## gas-phase reaction Si(NMe2)3(O2CH) → Si(NMe2)3 + O2CH
CCSD(T)//PBE0-D3(BJ) results
remark: not checked against measurements; a large T1 diagnostic; the program warned about an electronic state
bond dissociation enthalpy (BDE) at 298 K: 536.6 kJ/mol

## gas-phase reaction NiCl2(C2H4) → NiCl2 + C2H4
CCSD(T)//PBE0-D3(BJ) results
remark: the program warned about an electronic state
bond dissociation enthalpy (BDE) at 298 K: 61.3 kJ/mol